r2SCAN+rVV10 gives C4H2N2NiO5S [P21, No. 4] an avg. Bader charge (Ni) of 1.36 e, an avg. Bader charge (C) of 1.18 e, an avg. Bader charge (O) of -1.24 e, an avg. Bader charge (N) of -1.35 e, an avg. Bader charge (H) of 0.64 e and an avg. Bader charge (S) of 1.54 e.

r2SCAN+rVV10 predicts that BaCeAuSe2S [Cmcm] has an avg. Bader charge (Ba) of 1.47 e, an avg. Bader charge (Ce) of 1.80 e, an avg. Bader charge (Au) of -0.16 e, an avg. Bader charge (Se) of -1.04 e and an avg. Bader charge (S) of -1.03 e.

r²SCAN gives Ba3CrS5 [P63/mcm, No. 193] an avg. Bader charge (Ba) of 1.46 e, an avg. Bader charge (Cr) of 1.40 e and an avg. Bader charge (S) of -1.16 e.

r²SCAN predicts that MgPd2In2 [P-3m1, No. 164] has an avg. Bader charge (Mg) of 1.58 e, an avg. Bader charge (Pd) of -1.15 e and an avg. Bader charge (In) of 0.36 e.

r²SCAN predicts that RhPd6Ag [P4/mmm, No. 123] has an avg. Bader charge (Rh) of 0.16 e, an avg. Bader charge (Pd) of -0.05 e and an avg. Bader charge (Ag) of 0.13 e.

r2SCAN+rVV10 gives WMo3Se2S6 [P3m1, No. 156] an avg. Bader charge (W) of 1.47 e, an avg. Bader charge (Mo) of 1.22 e, an avg. Bader charge (Se) of -0.50 e and an avg. Bader charge (S) of -0.69 e.

r²SCAN gives YSc4Hf [Amm2, No. 38] an avg. Bader charge (Y) of -0.08 e, an avg. Bader charge (Sc) of 0.71 e and an avg. Bader charge (Hf) of -2.37 e.

r²SCAN gives Sc6Sb2AsSe3 [C2/m, No. 12] an avg. Bader charge (Sc) of 1.61 e, an avg. Bader charge (Sb) of -1.63 e, an avg. Bader charge (As) of -1.89 e and an avg. Bader charge (Se) of -1.50 e.

r²SCAN gives Sc2ZrPd4Si4 [Immm, No. 71] an avg. Bader charge (Sc) of 1.60 e, an avg. Bader charge (Zr) of 1.60 e, an avg. Bader charge (Pd) of -0.93 e and an avg. Bader charge (Si) of -0.27 e.

r²SCAN predicts that SrY3Ag4 [P4/mmm] has an avg. Bader charge (Sr) of 1.26 e, an avg. Bader charge (Y) of 1.58 e and an avg. Bader charge (Ag) of -1.50 e.

r²SCAN gives Pd2AuBi [P4/mmm] an avg. Bader charge (Pd) of -0.16 e, an avg. Bader charge (Au) of -0.25 e and an avg. Bader charge (Bi) of 0.57 e.

r²SCAN predicts that Ti2Zn3 [I4/mmm, No. 139] has an avg. Bader charge (Ti) of 1.01 e and an avg. Bader charge (Zn) of -0.68 e.

r²SCAN gives AuRhSe4 [P2/m, No. 10] an avg. Bader charge (Au) of 0.16 e, an avg. Bader charge (Rh) of 0.33 e and an avg. Bader charge (Se) of -0.12 e.

r²SCAN gives Pd6In2As [P-62m, No. 189] an avg. Bader charge (Pd) of -0.26 e, an avg. Bader charge (In) of 0.69 e and an avg. Bader charge (As) of 0.17 e.

r²SCAN gives Li5MnH8 [Cmmm, No. 65] an avg. Bader charge (Li) of 0.88 e, an avg. Bader charge (Mn) of 0.92 e and an avg. Bader charge (H) of -0.66 e.

r²SCAN predicts that SrRhCuSb2 [P4/nmm, No. 129] has an avg. Bader charge (Sr) of 1.42 e, an avg. Bader charge (Rh) of -0.88 e, an avg. Bader charge (Cu) of -0.09 e and an avg. Bader charge (Sb) of -0.23 e.

r2SCAN+rVV10 predicts that YAuS2 [P63/mmc, No. 194] has an avg. Bader charge (Y) of 2.05 e, an avg. Bader charge (Au) of 0.17 e and an avg. Bader charge (S) of -1.11 e.

r2SCAN+rVV10 predicts that La3YTe6 [R-3, No. 148] has an avg. Bader charge (La) of 1.74 e, an avg. Bader charge (Y) of 1.84 e and an avg. Bader charge (Te) of -1.18 e.

r2SCAN+U predicts that Ra4CaCu2O6(CO3) [Amm2, No. 38] (remark: Its Cu is formally divalent, but has no moment here. Opposed spins weren't tried, and may lie lower and have a far wider gap, so this state and its values may be false) has an avg. Bader charge (Ra) of 1.60 e, an avg. Bader charge (Ca) of 1.55 e, an avg. Bader charge (Cu) of 0.81 e, an avg. Bader charge (C) of 2.31 e and an avg. Bader charge (O) of -1.32 e.

r2SCAN+rVV10 predicts that Ba2SbSe3 [Immm, No. 71] has an avg. Bader charge (Ba) of 1.45 e, an avg. Bader charge (Sb) of 0.59 e and an avg. Bader charge (Se) of -1.16 e.

r2SCAN+U gives Cu2CrTi3(PO4)6 [P1] an avg. Bader charge (Cu) of 1.11 e, an avg. Bader charge (Cr) of 2.03 e, an avg. Bader charge (Ti) of 2.50 e, an avg. Bader charge (P) of 3.91 e and an avg. Bader charge (O) of -1.47 e.

r²SCAN gives BaAg5Cd [I-4m2, No. 119] an avg. Bader charge (Ba) of 1.25 e, an avg. Bader charge (Ag) of -0.29 e and an avg. Bader charge (Cd) of 0.18 e.

r2SCAN+rVV10 predicts that LaPd4Bi4 [I4/m, No. 87] has an avg. Bader charge (La) of 1.59 e, an avg. Bader charge (Pd) of -0.65 e and an avg. Bader charge (Bi) of 0.25 e.

r²SCAN gives Zr3NbAl8 [R3m, No. 160] an avg. Bader charge (Zr) of 0.99 e, an avg. Bader charge (Nb) of 0.16 e and an avg. Bader charge (Al) of -0.39 e.